{"formula": "α-Al2O3", "sg": "R-3c", "case": "Au on the Al site, charge +2, atom: Au with 6 O at 1.98 to 2.00 Å, part of the defect", "xc": "HSE06 ΔSCF on r2SCAN geometries", "remark": "such values missed their lab check, which had only other elements; the frozen core may make Au's shifts too large", "Au 4f binding energy minus that of gold substituting for aluminum in charge state -2 [eV]": 8.65}
{"formula": "Si", "case": "complex of an Au substitutional and a Si self-interstitial, charge -1, atom: Au with 5 Si at 2.29 to 2.58 Å, part of the defect", "xc": "PBEsol ΔSCF on r2SCAN geometries", "remark": "such values missed their lab check, which had only other elements; the reference defect: the ground state's spin is unsure; one k-point can split like atoms by about 0.3 eV; the frozen core may make Au's shifts too large; less sure, as charge may have moved towards the hole", "Au 4f binding energy minus that of gold substituting for silicon in charge state -1 [eV]": -0.09}